{"compound": "Mg3Cd2HgTe6", "space_group": "Cm, no. 8", "system": "indium at the magnesium position (site 1 of 3), 1/9 substitution", "method": "DFT-r2SCAN", "computed widest DOS gap near the Fermi level EF [eV]": 1.273, "computed gap between the highest occupied and lowest unoccupied levels [eV]": 0.000}